DFT results

Pd-Pt-Ag compound Pd2PtAg (R-3m, #166), spin-orbit: if heavy
functional: Ziman's formula (on r2SCAN's electron-phonon coupling, with PBEsol's spin-orbit correction)
temperature coefficient of the phonon-limited resistivity at room temperature (r2SCAN, with any spin-orbit correction): 0.351 % per K

copper scandium oxide (Cu3ScO6) (Cmmm, #65)
functional: Boltzmann equation in the hybrid HSE06
remark: without scattering by spins, k-mesh untested
ratio of maximum to minimum directional lattice thermal conductivity at room temperature from the Boltzmann transport equation with HSE06: 1.14
lowest principal lattice thermal conductivity (LTC) at room temperature from an HSE06 phonon BTE calculation: 9.89 W m-1 K-1
HSE06 lattice thermal conductivity κ_lat at room temperature, averaged over x, y and z: 10.69 W m-1 K-1

bismuth aluminum selenide (BiAl2Se4) (P4/nnc, #126)
functional: perturbation theory (r2SCAN)
ion-clamped dielectric constant passed to AMSET: 7.0

Rh-Zn-Al compound Rh3ZnAl2 (P4/mmm, #123), (102) surface plane
functional: r²SCAN
work function φ: 4.53 eV